a-InGaZnO (In:Ga:Zn = 1:4:1), O atom (bonded to 3 Ga; 2.83 Å from the defect) at an O vacancy holding two H (charge +2; as one H on metal and a hydroxyl; the missing O was bonded to 1 In, 1 Ga and 1 Zn; nearest metals Ga at 2.0 Å, In at 2.2 Å, Zn at 2.2 Å, Ga at 3.2 Å and Ga at 3.8 Å) by LAK on r2SCAN geometries (remark: such values missed their lab check; a learned potential made the glass) -> ¹⁷O quadrupole coupling constant (C_Q) 5.11 MHz
the gas-phase abstraction SiH2Cl2 + GeH3 → SiH2Cl + GeH3Cl by transition-state theory with Eckart tunneling on ωB97M-V//ωB97X-D3(BJ) -> common logarithm of the high-pressure limiting rate coefficient in cm³ molecule⁻¹ s⁻¹ at 100 °C -27.8, common logarithm of the high-pressure limiting rate coefficient in cm³ molecule⁻¹ s⁻¹ at 200 °C -24.7, common logarithm of the high-pressure limiting rate coefficient in cm³ molecule⁻¹ s⁻¹ at 300 °C -22.7, common logarithm of the high-pressure limiting rate coefficient in cm³ molecule⁻¹ s⁻¹ at 400 °C -21.3
the gas-phase dissociative ionization e⁻ + InCl3(NCMe) → InCl2(NCMe) + Cl⁺ + 2 e⁻, NCMe: acetonitrile by CCSD(T)//ωB97X-D3(BJ) (remark: not checked against measurements) -> thermodynamic threshold (T = 0 K) 16.90 eV
N₂H₄ on fluorinated monoclinic ZrO₂(1̄11) with 18.0 F/nm², intact molecule, surface coverage 0.75 nm^-2 by rev-vdW-DF2//r2SCAN+rVV10 (remark: not checked against measurements; the surface is metastable, as it has a lower form; a bond of the surface opens) -> E_ads (negative for stable adsorption) -1.33 eV